DFT results

At the DFT-LDA level, CsInVCl6 [P312, trigonal] (moments aligned ↑↑↓↓) shows a magnetic moment of 0.00 μ_B/atom.
At the r²SCAN level, YCo2P2 [P4/nmm] shows a magnetic moment of 0.15 μ_B/atom.
According to TM, OsRuFe2P4 [Pm, monoclinic] has a magnetic moment of 0.03 μ_B/atom.
At the r²SCAN level, RhCo2Pt2Al5 [P4/mmm] shows a magnetic moment of 0.14 μ_B/atom.
At the DFT-LDA level, BaIrF6 [R-3m, rhombohedral] shows a magnetic moment of 0.12 μ_B/atom.
According to TPSS, FeRhPd2 [P4/mmm] has a magnetic moment of 1.15 μ_B/atom.
According to PBEsol+SOC, Sc2Ru3Co [R-3m] has a magnetic moment of 0.08 μ_B/atom.
At the HSE level, Co7Ir [P4/mmm, tetragonal] shows a magnetic moment of 1.87 μ_B/atom.
According to r²SCAN, Ce2CuRuSi2 [P-4m2, tetragonal] ((001)-plane biaxial strain: +1.5%) has a magnetic moment of 0.45 μ_B/atom.
At the GGA-PBEsol level, Dy3Li3Si2Ge [P-62m] (on the lattice of Dy3Ag3Si2Ge) shows a magnetic moment of 1.63 μ_B/atom.
According to r²SCAN, LaNi2O4 [I41/a, tetragonal] has a magnetic moment of 0.14 μ_B/atom.
According to HSE, Co3PdNi2 [Amm2, orthorhombic] has a magnetic moment of 1.29 μ_B/atom.
According to r²SCAN, PtNi2CuCo4 [P4mm, tetragonal] has a magnetic moment of 1.18 μ_B/atom.
According to GGA-PBEsol, Fe2Ni3Ge [P-3m1, trigonal] (at 1.5 GPa) has a magnetic moment of 0.96 μ_B/atom.
At the r²SCAN level, Co2NiCu2 [C2/m, monoclinic] (+1% uniaxial deformation along [010]) shows a magnetic moment of 0.87 μ_B/atom.
According to GGA-PBEsol, MnRu2In3 [P4/mmm, tetragonal] (at the lattice parameters of MnCo2In3) has a magnetic moment of 0.47 μ_B/atom.
According to HSE, CoNiAg2 [P-6m2] (remark: doubtful: the cell isn't fully relaxed) has a magnetic moment of 0.74 μ_B/atom.
At the TM level, UCu2P2 [P-3m1] (+0.75% biaxial strain in the (10-10) plane) shows a magnetic moment of 0.40 μ_B/atom.
According to AK13, SrMnGa3 [Pm-3m, cubic] has a magnetic moment of 0.00 μ_B/atom.
According to r²SCAN-L, BaFeIrO6 [P312] (at 1.5 GPa) (remark: doubtful) has a magnetic moment of 0.11 μ_B/atom.
At the r²SCAN level, Cr2ZrS4 [C2/m, monoclinic] (ferromagnetic order) shows a magnetic moment of 1.04 μ_B/atom.
At the HSE level, Cr4AgHgSe8 [F-43m, cubic] (moments aligned ↑↑↓↓) shows a magnetic moment of 0.00 μ_B/atom.
At the AM05 level, Cs2CrClBr5 [I4mm, tetragonal] (AFM, alternating (001) planes) shows a magnetic moment of 0.00 μ_B/atom.
At the DFT-LDA level, IrCoAl2 [P4/mmm, tetragonal] (+3% biaxial strain parallel to (001), zero out-of-plane strain) shows a magnetic moment of 0.00 μ_B/atom.
At the WC level, Mn2FeSi [F-43m, cubic] (remark: doubtful) shows a magnetic moment of 0.51 μ_B/atom.
According to rev-vdW-DF2+SOC, LaMnNP [P4/nmm, tetragonal] (AFM, alternating (110) planes) has a magnetic moment of 0.00 μ_B/atom.
At the GGA-PBEsol level, Hf2Ir2Co2InGa [P-4m2] (P-4m2 order with 100% unlike pairs) shows a magnetic moment of 0.25 μ_B/atom.
According to HSE, Sc3Hf2TaCo6 [Cmmm] (on the lattice of Sc3Hf2TaIr6) has a magnetic moment of 0.39 μ_B/atom.
At the HSE level, Pt2PdMn3 [P3m1] (spins ferromagnetic) shows a magnetic moment of 2.34 μ_B/atom.
According to HSE, CsYMnCl6 [P312] has a magnetic moment of 0.56 μ_B/atom.
At the GGA-PBEsol level, HfMn2Ni9 [P4/mmm, tetragonal] (+0.75% uniaxial deformation along [100]) shows a magnetic moment of 0.74 μ_B/atom.
According to GGA-PBEsol, Nb2IrCo [R-3m, rhombohedral] has a magnetic moment of 0.00 μ_B/atom.